DFT results

Formula	Space group	System	Method	Lattice strain perpendicular to the (0001) planes [%]
TaMoCN	P3m1	-0.5% biaxial strain parallel to (0001)	r²SCAN	0.228
ZrPt4S7Se3	P3m1	+1.6% biaxial strain parallel to (0001)	r2SCAN+rVV10	-2.415
Ta4SnC2As	P-6m2	+0.8% biaxial strain parallel to (0001)	r²SCAN	-0.822
2H-aluminum phosphide	-	-1.5% biaxial strain parallel to (0001)	PBEsol	0.816
RbCrVCl6	P-31c	+1% biaxial strain parallel to (0001)	HSE06	-0.986
Mg2ZrPbO6	R3	+1% biaxial strain parallel to (0001)	HSE06	-0.735
Ba2CoB2O6	R-3m	+3.6% biaxial strain parallel to (0001)	r²SCAN	-2.731
Nb6CuAsP	P-6	+1.2% biaxial strain in the (0001) plane	r²SCAN	-1.280
Cu4Ag3Sn3	P3m1	-1.5% biaxial strain parallel to (0001)	r²SCAN	1.774
Au2SnSb2	R-3m	+1.5% biaxial strain parallel to (0001)	r²SCAN	-2.141
rhombohedral chromium(III) selenide	-	-3% biaxial strain parallel to (0001)	PBEsol	2.769
Y6WS12	R-3	-1.6% biaxial strain parallel to (0001)	HSE06	1.775
Ni7Ge	P-6m2	+2.4% biaxial strain parallel to (0001)	PBEsol	-1.863
Mg4Pt2Ag	R-3m	-2.4% biaxial strain parallel to (0001)	r²SCAN	2.581
Na5H4F	R-3m	-1% biaxial strain parallel to (0001)	HSE06	0.388
As4Te3	R-3m	-1.6% biaxial strain parallel to (0001)	r²SCAN	3.722